DFT results

As measured, CaCN2 (R-3m) has a density of 2.29 g/cm³ (given as specific gravity). CaCN2 in R-3m was studied in r2SCAN+rVV10, where its density equals 2.33 g/cm³, its energy above competing phases equals -451 meV/atom and its cohesive energy equals 5.94 eV/atom.